Simulation summary

[PBEsol] monoclinic YScInN3(100) slab (space group #12), thickness t = 4.9 Å: theoretical band gap = 0.00 eV
[PBEsol] monoclinic TiTaGe2Si2 (space group #5): energy of formation = -0.50 eV per atom